Computed values

## HfO$_2$/W$_3$Os interface
DFT (r2SCAN) results
remark: a learned potential made the glass; this method failed a lab check: effective work function on HfO₂
metal gate effective work function: 4.100 eV

## TiN(001) deposited on Ta$_2$C(01$\bar{1}$1) (anti-CdI2 type)
r2SCAN+rVV10 results
interfacial work of separation: 2.90 J/m^2
W$_{adh}$ (upper limit 2 × metal surface energy): 2.90 J/m^2
θ$_c$: 51 degrees
interface distance d$_{int}$: 2.11 angstrom